Relaxed structures from a DFT study of CH2 adsorbed on Mo(110) precovered with 10.7 F per nm²

They can include metastable forms and reference structures, such as a clean host or a free molecule. Learned potentials proposed many of the starting structures, and made any amorphous part.

A slab (CF12H2Mo64), relaxed in rev-vdW-DF2 with the first 32 atoms held:
79
Lattice="10.9074 0 0 -3.6358 10.2836 0 0 0 22.5" pbc="T T F"
Mo 0 0 6
Mo 2.727 0 6
Mo 5.454 0 6
Mo 8.181 0 6
Mo -0.909 2.571 6
Mo 1.818 2.571 6
Mo 4.545 2.571 6
Mo 7.272 2.571 6
Mo -1.818 5.142 6
Mo 0.909 5.142 6
Mo 3.636 5.142 6
Mo 6.363 5.142 6
Mo -2.727 7.713 6
Mo 0 7.713 6
Mo 2.727 7.713 6
Mo 5.454 7.713 6
Mo 0.909 1.285 8.226
Mo 3.636 1.285 8.226
Mo 6.363 1.285 8.226
Mo 9.089 1.285 8.226
Mo 0 3.856 8.226
Mo 2.727 3.856 8.226
Mo 5.454 3.856 8.226
Mo 8.181 3.856 8.226
Mo -0.909 6.427 8.226
Mo 1.818 6.427 8.226
Mo 4.545 6.427 8.226
Mo 7.272 6.427 8.226
Mo -1.818 8.998 8.226
Mo 0.909 8.998 8.226
Mo 3.636 8.998 8.226
Mo 6.363 8.998 8.226
Mo 6.396 5.119 10.447
Mo 0.018 7.694 10.448
Mo 4.568 10.265 10.421
Mo 9.994 2.545 10.462
Mo 1.841 2.559 10.459
Mo 4.544 2.564 10.498
Mo 7.274 2.555 10.493
Mo 0.924 5.144 10.45
Mo 3.654 5.152 10.452
Mo 9.062 5.152 10.464
Mo -2.723 7.704 10.473
Mo 2.748 7.705 10.499
Mo 5.472 7.694 10.472
Mo -3.63 10.269 10.491
Mo -0.917 10.278 10.451
Mo 1.828 10.277 10.469
Mo -0.041 3.858 12.474
Mo 6.552 1.109 12.643
Mo 5.415 3.835 12.616
Mo -0.808 6.491 12.606
Mo -1.627 8.926 12.642
Mo 3.74 8.994 12.624
Mo 6.398 8.993 12.628
Mo 0.932 9.052 12.591
Mo 3.661 1.223 12.68
Mo 9.096 1.313 12.677
Mo 0.994 1.371 12.713
Mo 2.69 3.853 12.69
Mo 4.723 6.243 12.652
Mo 1.793 6.343 12.716
Mo 7.255 6.367 12.702
Mo 8.304 3.892 12.777
F 6.549 2.813 14.043
F 2.224 8.161 14.009
F 10.323 0.335 14.093
F 4.959 0.402 14.131
F 3.983 2.899 14.1
C 1.212 3.034 14.09
F 4.878 8.063 14.13
F 7.69 8.104 14.063
F 2.139 0.278 14.173
F 3.187 5.619 14.15
F 8.994 2.605 14.323
F 7.939 5.273 14.34
F 0.379 6.223 14.319
H 0.335 3.625 14.513
H 1.742 2.72 15.004

A slab (CF12H2Mo64), relaxed in rev-vdW-DF2 with the first 32 atoms held:
79
Lattice="10.9074 0 0 -3.6358 10.2836 0 0 0 22.5" pbc="T T F"
Mo 0 0 6
Mo 2.727 0 6
Mo 5.454 0 6
Mo 8.181 0 6
Mo -0.909 2.571 6
Mo 1.818 2.571 6
Mo 4.545 2.571 6
Mo 7.272 2.571 6
Mo -1.818 5.142 6
Mo 0.909 5.142 6
Mo 3.636 5.142 6
Mo 6.363 5.142 6
Mo -2.727 7.713 6
Mo 0 7.713 6
Mo 2.727 7.713 6
Mo 5.454 7.713 6
Mo 0.909 1.285 8.226
Mo 3.636 1.285 8.226
Mo 6.363 1.285 8.226
Mo 9.089 1.285 8.226
Mo 0 3.856 8.226
Mo 2.727 3.856 8.226
Mo 5.454 3.856 8.226
Mo 8.181 3.856 8.226
Mo -0.909 6.427 8.226
Mo 1.818 6.427 8.226
Mo 4.545 6.427 8.226
Mo 7.272 6.427 8.226
Mo -1.818 8.998 8.226
Mo 0.909 8.998 8.226
Mo 3.636 8.998 8.226
Mo 6.363 8.998 8.226
Mo -0.002 0.017 10.431
Mo 2.721 -0.001 10.411
Mo 5.453 0.011 10.442
Mo 8.176 0.018 10.441
Mo 4.553 2.561 10.42
Mo 6.376 5.164 10.38
Mo -0.874 2.549 10.53
Mo 7.297 2.546 10.495
Mo 1.834 2.559 10.52
Mo 9.09 5.131 10.456
Mo 0.928 5.15 10.469
Mo 3.659 5.162 10.465
Mo -2.698 7.693 10.504
Mo 0.027 7.682 10.509
Mo 2.745 7.713 10.53
Mo 5.468 7.72 10.496
Mo 8.112 3.902 12.535
Mo 2.768 3.82 12.633
Mo 5.462 3.831 12.559
Mo 0.023 3.883 12.605
Mo 7.308 6.306 12.643
Mo -1.89 9.021 12.582
Mo 0.889 9.012 12.618
Mo 3.583 9.013 12.598
Mo 6.296 9.034 12.591
Mo 3.705 1.148 12.657
Mo 6.365 1.268 12.668
Mo 4.653 6.229 12.701
Mo 0.958 1.116 12.784
Mo 9.094 1.119 12.793
Mo -0.745 6.299 12.775
Mo 1.885 6.26 12.818
C 4.435 2.681 14.034
F 9.405 3.154 13.999
F 4.899 8.158 14.023
F 7.574 8.171 14.017
F 1.302 3.107 14.085
F -0.589 8.298 14.06
F 2.187 8.263 14.077
F 8.651 5.85 14.226
F 2.409 0.762 14.309
F 7.645 1.092 14.343
F 3.369 5.975 14.34
F 10.518 0.884 14.364
F 0.576 6.025 14.418
H 5.365 3.197 14.477
H 3.901 2.394 14.956

A slab (CF12H2Mo64), relaxed in rev-vdW-DF2 with the first 32 atoms held:
79
Lattice="10.9074 0 0 -3.6358 10.2836 0 0 0 22.5" pbc="T T F"
Mo 0 0 6
Mo 2.727 0 6
Mo 5.454 0 6
Mo 8.181 0 6
Mo -0.909 2.571 6
Mo 1.818 2.571 6
Mo 4.545 2.571 6
Mo 7.272 2.571 6
Mo -1.818 5.142 6
Mo 0.909 5.142 6
Mo 3.636 5.142 6
Mo 6.363 5.142 6
Mo -2.727 7.713 6
Mo 0 7.713 6
Mo 2.727 7.713 6
Mo 5.454 7.713 6
Mo 0.909 1.285 8.226
Mo 3.636 1.285 8.226
Mo 6.363 1.285 8.226
Mo 9.089 1.285 8.226
Mo 0 3.856 8.226
Mo 2.727 3.856 8.226
Mo 5.454 3.856 8.226
Mo 8.181 3.856 8.226
Mo -0.909 6.427 8.226
Mo 1.818 6.427 8.226
Mo 4.545 6.427 8.226
Mo 7.272 6.427 8.226
Mo -1.818 8.998 8.226
Mo 0.909 8.998 8.226
Mo 3.636 8.998 8.226
Mo 6.363 8.998 8.226
Mo 4.548 2.581 10.422
Mo 6.39 5.137 10.427
Mo 5.464 7.689 10.432
Mo -0.933 10.274 10.414
Mo 7.308 2.539 10.491
Mo -0.897 2.57 10.455
Mo 1.825 2.579 10.469
Mo 0.925 5.14 10.493
Mo 3.655 5.141 10.48
Mo -1.817 5.15 10.463
Mo -0.006 7.706 10.463
Mo 2.748 7.694 10.452
Mo 8.177 7.72 10.521
Mo 1.834 10.26 10.463
Mo 4.55 10.274 10.491
Mo 7.271 10.269 10.493
Mo 3.758 1.27 12.534
Mo 0.851 9.004 12.539
Mo 0.926 1.322 12.624
Mo 6.292 1.287 12.627
Mo 5.629 3.786 12.622
Mo 0.077 3.882 12.579
Mo 7.238 6.31 12.64
Mo 4.539 6.362 12.627
Mo 2.922 3.788 12.74
Mo 8.261 3.783 12.681
Mo -0.854 6.447 12.683
Mo 1.85 6.425 12.679
Mo 3.744 8.863 12.654
Mo 6.256 8.982 12.662
Mo -1.667 9.137 12.73
Mo 9.241 1.321 12.762
F 7.434 7.956 14.031
F 7.179 0.165 14.126
C 4.393 2.692 14.079
F 1.294 3.004 14.089
F 0.363 5.509 14.126
F 8.511 5.468 14.101
F 2.043 8.183 14.085
F 3.081 5.542 14.161
F 5.75 5.521 14.158
F -0.871 7.901 14.25
F 1.483 0.157 14.288
F 6.083 10.268 14.31
F 8.796 2.621 14.351
H 4.13 1.661 14.513
H 4.624 3.248 15.006

A slab (CF12H2Mo64), relaxed in rev-vdW-DF2 with the first 32 atoms held:
79
Lattice="10.9074 0 0 -3.6358 10.2836 0 0 0 22.5" pbc="T T F"
Mo 0 0 6
Mo 2.727 0 6
Mo 5.454 0 6
Mo 8.181 0 6
Mo -0.909 2.571 6
Mo 1.818 2.571 6
Mo 4.545 2.571 6
Mo 7.272 2.571 6
Mo -1.818 5.142 6
Mo 0.909 5.142 6
Mo 3.636 5.142 6
Mo 6.363 5.142 6
Mo -2.727 7.713 6
Mo 0 7.713 6
Mo 2.727 7.713 6
Mo 5.454 7.713 6
Mo 0.909 1.285 8.226
Mo 3.636 1.285 8.226
Mo 6.363 1.285 8.226
Mo 9.089 1.285 8.226
Mo 0 3.856 8.226
Mo 2.727 3.856 8.226
Mo 5.454 3.856 8.226
Mo 8.181 3.856 8.226
Mo -0.909 6.427 8.226
Mo 1.818 6.427 8.226
Mo 4.545 6.427 8.226
Mo 7.272 6.427 8.226
Mo -1.818 8.998 8.226
Mo 0.909 8.998 8.226
Mo 3.636 8.998 8.226
Mo 6.363 8.998 8.226
Mo -1.806 5.136 10.418
Mo 3.624 5.154 10.433
Mo -3.615 10.256 10.421
Mo 1.832 10.259 10.424
Mo 2.712 0.006 10.45
Mo 1.812 2.555 10.474
Mo 4.543 2.569 10.459
Mo 7.293 2.563 10.475
Mo 10 2.55 10.458
Mo 0.925 5.122 10.517
Mo 6.382 5.147 10.478
Mo -2.714 7.704 10.482
Mo 0.004 7.706 10.489
Mo 2.75 7.688 10.511
Mo 5.466 7.711 10.498
Mo 4.536 10.282 10.464
Mo 5.432 3.887 12.483
Mo 3.83 1.234 12.616
Mo 9.305 1.206 12.616
Mo 0.007 3.939 12.6
Mo 0.833 9.035 12.597
Mo 6.298 9.002 12.61
Mo 6.329 1.231 12.667
Mo 0.876 1.252 12.667
Mo 8.244 3.786 12.678
Mo 7.452 6.231 12.666
Mo -0.967 6.373 12.692
Mo 1.978 6.395 12.662
Mo -1.736 9.088 12.697
Mo 3.7 9.078 12.697
Mo 2.853 3.85 12.794
Mo 4.537 6.349 12.773
F 6.586 2.976 14.01
F 7.59 8.093 14.001
F 1.131 2.899 14.051
F -0.596 8.001 14.119
F 4.911 8.111 14.127
F 2.072 8.185 14.062
F 9.041 2.534 14.232
F 6.036 5.77 14.211
F 1.574 0.172 14.293
F 7.095 0.211 14.29
F 3.583 2.424 14.289
F -0.105 5.305 14.259
C 3.07 5.406 14.264
H 2.229 5.742 14.913
H 3.921 5.273 14.953

A slab (F12Mo64), relaxed in rev-vdW-DF2 with the first 32 atoms held:
76
Lattice="10.9074 0 0 -3.6358 10.2836 0 0 0 22.5" pbc="T T F"
Mo 0 0 6
Mo 2.727 0 6
Mo 5.454 0 6
Mo 8.181 0 6
Mo -0.909 2.571 6
Mo 1.818 2.571 6
Mo 4.545 2.571 6
Mo 7.272 2.571 6
Mo -1.818 5.142 6
Mo 0.909 5.142 6
Mo 3.636 5.142 6
Mo 6.363 5.142 6
Mo -2.727 7.713 6
Mo 0 7.713 6
Mo 2.727 7.713 6
Mo 5.454 7.713 6
Mo 0.909 1.285 8.226
Mo 3.636 1.285 8.226
Mo 6.363 1.285 8.226
Mo 9.089 1.285 8.226
Mo 0 3.856 8.226
Mo 2.727 3.856 8.226
Mo 5.454 3.856 8.226
Mo 8.181 3.856 8.226
Mo -0.909 6.427 8.226
Mo 1.818 6.427 8.226
Mo 4.545 6.427 8.226
Mo 7.272 6.427 8.226
Mo -1.818 8.998 8.226
Mo 0.909 8.998 8.226
Mo 3.636 8.998 8.226
Mo 6.363 8.998 8.226
Mo 4.564 2.556 10.419
Mo 9.993 2.567 10.45
Mo 5.472 7.685 10.428
Mo -0.906 10.281 10.449
Mo 7.311 2.544 10.483
Mo 1.829 2.557 10.484
Mo 0.917 5.141 10.493
Mo 3.652 5.128 10.481
Mo 6.387 5.126 10.459
Mo -1.82 5.153 10.454
Mo -2.724 7.715 10.498
Mo 0.004 7.709 10.469
Mo 2.743 7.707 10.456
Mo 1.837 10.271 10.467
Mo 4.56 10.269 10.479
Mo 7.267 10.27 10.47
Mo 3.757 1.215 12.637
Mo 0.898 1.315 12.597
Mo 6.24 1.315 12.605
Mo 2.953 3.762 12.62
Mo 5.581 3.766 12.627
Mo 0.055 3.886 12.563
Mo 7.26 6.319 12.65
Mo 4.57 6.403 12.626
Mo 3.76 8.835 12.644
Mo 0.896 8.956 12.587
Mo -1.698 9.077 12.646
Mo 8.268 3.802 12.668
Mo -0.864 6.403 12.659
Mo 1.88 6.416 12.678
Mo 6.334 8.998 12.651
Mo 9.227 1.306 12.755
F 7.386 0.293 14.017
F 1.33 3.025 14.026
F 7.608 8.046 14.024
F 2.12 0.497 14.131
F 0.397 5.54 14.112
F 3.107 5.468 14.113
F 5.757 5.513 14.145
F 8.523 5.506 14.129
F -0.601 8.082 14.146
F 2.174 8.224 14.119
F 9.935 0.035 14.301
F 8.808 2.639 14.331
